Computed values

crystal  space group  theory  result
RbBa2GaTe4  Pnma  HSE  calculated least direct gap 2.59 eV
B6 Mo1 Os1 Re1  Ama2  r²SCAN  reflectance at 58.4 nm by TDDFT 44.8 %; reflectance at 30.4 nm by TDDFT 1 %; depth of absorption at 58.4 nm by TDDFT 5.6 nm; depth of absorption at 30.4 nm by TDDFT 22.2 nm
La1 O2 Si3  P-3m1  HSE  calculated band gap 1.32 eV
Bi2 K1 Tl1  P-3m1  r2SCAN+rVV10  formation energy -0.18 eV/atom